| Crystal | Space group | Case | Theory | Remark | net magnetic moment μ [μB/atom] |
|---|---|---|---|---|---|
| CuZnGa2In2O8 | Pm | - | SCAN | - | 0.07 |
| Ni2PdCo | P-6m2 | - | r2SCAN meta-GGA | - | 0.89 |
| Pt2CoO6 | - | thin (10-10)-oriented layer, about 13 Å thick (on the ordered crystal's own axes) | GGA-PBEsol | - | 0.33 |
| AlMn2O6 | - | thin (10-10)-oriented layer, about 8 Å thick (on the ordered crystal's own axes), with Zn for the outermost Mn | HSE06 hybrid DFT | - | 0.00 |
| FeSr2O3 | Immm | - | HSE06 hybrid DFT | - | 0.67 |
| Rh8Cr | - | thin (100)-oriented layer, about 8 Å thick ({110} on the underlying cubic axes), with Co for the outermost Rh | r2SCAN meta-GGA | - | 1.09 |
| iron | - | thin (0001)-oriented layer, about 8 Å thick, with Ag for the outermost Fe | r2SCAN meta-GGA | - | 1.32 |
| MnIr2Ni6 | P-1 | (001) surface, 5.4 Å film | GGA-PBEsol | not the ground state | 0.46 |